DFT results

HfGeSi4O12 (C2, no. 5)
functional: MACE-MPA-0+D3(BJ) (machine-learned potential)
lowest optical phonon frequency at Γ (imaginary shown as negative): 46.95 cm^-1

Cs2HfCl3I3 (R3m, no. 160)
functional: HSE06@PBE
theoretical energy band gap: 3.85 eV

Li2BiNbO6 (R-3, no. 148)
functional: MACE-MPA-0 (machine-learned potential)
lowest optical phonon frequency at Γ (imaginary shown as negative): 118.5 cm^-1

Sc3InN4 (C2/m, no. 12)
functional: r2SCAN
average distance from the In site to its 6 nearest neighbors: 2.323 Å

wurtzite BeTe, -2.25% biaxial strain in the (0001) plane, other dimensions held
functional: PBEsol
strain energy Es: 11.35 meV/atom
average in-plane stress (σxx + σyy)/2 (tensile > 0): -3.861 GPa

La2FeAlO6 (P4/mmm, no. 123)
functional: r2SCAN
density of states N(E) averaged over approximately EF ± 0.2 eV: 0.232 states/eV per atom
DOS spin polarization near EF: -52.68 %

LaGdCuO4 (I4mm), +1.5% biaxial strain in the (001) plane, other dimensions held
functional: PBE
mean distance to the closest neighbouring atom: 2.197 Å
shortest Cu–neighbor distance in the first coordination shell: 2.012 Å
longest Cu–X distance (X = first-shell neighbor): 2.012 Å

CdZnSSe (P3m1, no. 156), +2.4% uniaxial strain along [0001]
functional: Stillinger-Weber (force field)
lowest optical phonon frequency at Γ (imaginary shown as negative): 92.91 cm^-1

SiO2 (Pna2_1, no. 33), +3.6% uniaxial strain along [001], other dimensions held
functional: PBE+D3(BJ)
directional harmonic mean hole mass ⟨1/mh*⟩⁻¹: 2.801 m0
strain energy Es: 3.344 meV/atom
uniaxial stress σ (positive in tension): 2.386 GPa

Pb3CdSe2Te2 (R3m, no. 160), +2.25% shear strain between [11-20] and [1-100]
functional: PBE
theoretical Eg (direct): 0.744 eV

BaYAgCuO5 (P4mm, no. 99), -0.5% biaxial strain in the (001) plane
functional: SCAN
DOS spin polarization near EF: -30.28 %
maximum site-projected spin moment: 0.312 μ_B

Bi2ScAlO6 (R3, no. 146)
functional: PBEsol
remark: doubtful
directional harmonic mean hole mass ⟨1/mh*⟩⁻¹: 1.706 m0

TaNb3Sb4 (Fdd2)
functional: MACE-MPA-0+D3(BJ) (machine-learned potential)
formation enthalpy: -0.13 eV per atom

MnFeCo3Ni3 (P4mm, no. 99)
functional: PBEsol
average volume per atom: 10.6 Å³/atom

Ba2BiNbO6 (Amm2)
functional: PBEsol
remark: doubtful: it includes the strain energy of another functional's geometry
formation enthalpy: -2.50 eV per atom

La2Ti2O7 pyrochlore, +2% biaxial strain in the (001) plane, other dimensions held
functional: PBEsol
strain energy Es: 12.99 meV/atom
average in-plane stress (σxx + σyy)/2 (tensile > 0): 7.882 GPa